{"formula": "(100) CsCl-type MgRh surface", "sg": "Pm-3m, #221", "xc": "r2SCAN", "specific surface energy [J/m^2]": 1.9}
{"formula": "(001) Ba1 Cu3 Sc2 surface", "sg": "I4/mmm, #139", "xc": "r2SCAN", "specific surface energy [J/m^2]": 0.2}
{"formula": "(0001) Cd5 H6 O8 surface", "sg": "R-3m, #166", "xc": "r2SCAN+rVV10", "specific surface energy [J/m^2]": 0.8}
{"formula": "HfNF", "sg": "Fdd2", "case": "(111) surface, another cut", "xc": "r2SCAN", "remark": "may be polar", "specific surface energy [J/m^2]": 1.9}
{"formula": "(100) rock-salt YSb surface", "xc": "r2SCAN", "specific surface energy [J/m^2]": 0.6}
{"formula": "(111) Ga4 Th3 surface", "sg": "P-4m2, #115", "xc": "PBE", "specific surface energy [J/m^2]": 1.1}
{"formula": "AcS", "sg": "P63/mmc", "case": "(10-10) surface", "xc": "r2SCAN+rVV10", "specific surface energy [J/m^2]": 0.9}
{"formula": "(111) Ba1 H1 Pd1 surface", "sg": "Cmcm, #63", "xc": "r2SCAN", "specific surface energy [J/m^2]": 0.3}
{"formula": "(10-11) Ba1 Cu1 Si1 surface", "sg": "P6_3/mmc, #194", "xc": "PBE", "specific surface energy [J/m^2]": 0.7}
{"formula": "CaRu2Be3", "sg": "P6/mmm", "case": "(10-10) surface", "xc": "r2SCAN", "specific surface energy [J/m^2]": 1.7}
{"formula": "Cs2PdBr4F2", "sg": "I4/mmm", "case": "(301) surface", "xc": "r2SCAN+rVV10", "specific surface energy [J/m^2]": 0.2}
{"formula": "Cs2ThB6O12", "sg": "R-3", "case": "(0001) surface", "xc": "r2SCAN+rVV10", "specific surface energy [J/m^2]": 0.2}
{"formula": "(210) Pb1 Pd1 Ti1 surface", "sg": "F-43m, #216", "xc": "r2SCAN+rVV10", "specific surface energy [J/m^2]": 1.6}
{"formula": "(10-10) Ga2 Ge1 Ni2 surface", "sg": "P-3m1, #164", "case": "without spin polarization", "xc": "r2SCAN", "specific surface energy [J/m^2]": 1.1}
{"formula": "(102) Ac1 Ge1 Rh1 surface", "sg": "Pnma, #62", "xc": "r2SCAN", "specific surface energy [J/m^2]": 0.9}
{"formula": "(100) Pd1 Se2 Tl2 surface", "sg": "Cmmm, #65", "xc": "r2SCAN+rVV10", "specific surface energy [J/m^2]": 0.5}
{"formula": "(131) Hf1 Si2 surface", "sg": "Cmmm, #65", "xc": "r2SCAN", "specific surface energy [J/m^2]": 1.4}
{"formula": "LaRhP", "sg": "I41md", "case": "(112) surface", "xc": "r2SCAN+rVV10", "specific surface energy [J/m^2]": 1.3}
{"formula": "(100) rock-salt LaSe surface", "sg": "Fm-3m, #225", "xc": "r2SCAN", "specific surface energy [J/m^2]": 0.5}
{"formula": "(10-12) Ba1 Li1 O4 P1 surface", "sg": "P6_3, #173", "xc": "r2SCAN", "specific surface energy [J/m^2]": 0.8}
{"formula": "Ca2Ir3Si", "sg": "R-3m", "case": "(10-11) surface", "xc": "r2SCAN", "specific surface energy [J/m^2]": 1.4}
{"formula": "(20-21) Ba2 Ge3 Pt1 surface", "sg": "P6/mmm, #191", "xc": "r2SCAN", "specific surface energy [J/m^2]": 0.7}
{"formula": "(111) Ag1 P1 Pt5 surface", "sg": "P4/mmm, #123", "xc": "r2SCAN+rVV10", "specific surface energy [J/m^2]": 1.8}
{"formula": "(100) Li1 Mg1 O12 Ta4 surface", "sg": "Cmmm, #65", "xc": "r2SCAN", "specific surface energy [J/m^2]": 1.1}
{"formula": "(100) Ba3 Te5 Ti1 surface", "sg": "Imm2, #44", "xc": "r2SCAN+rVV10", "specific surface energy [J/m^2]": 0.6}
{"formula": "(0001) Ca1 In2 S4 surface", "sg": "P-3m1, #164", "xc": "r2SCAN+rVV10", "specific surface energy [J/m^2]": 0.1}
{"formula": "(110) As1 Ba4 Bi1 surface", "sg": "P4/nmm, #129", "xc": "PBE", "specific surface energy [J/m^2]": 0.3}
{"formula": "Ca3Si4", "sg": "Imma", "case": "(001) surface", "xc": "r2SCAN", "specific surface energy [J/m^2]": 0.5}
{"formula": "(110) Cd1 Pd2 Yb2 surface", "sg": "P4/mbm, #127", "xc": "r2SCAN", "specific surface energy [J/m^2]": 1.1}
{"formula": "L10 PdZn", "sg": "P4/mmm", "case": "(101) surface", "xc": "r2SCAN", "specific surface energy [J/m^2]": 1.3}
{"formula": "(001) O9 Si4 Tl2 surface", "sg": "C2, #5", "xc": "r2SCAN+rVV10", "specific surface energy [J/m^2]": 0.3}
{"formula": "CaAu12Pb3Bi2", "sg": "P3m1", "case": "(10-10) surface", "xc": "r2SCAN", "specific surface energy [J/m^2]": 0.7}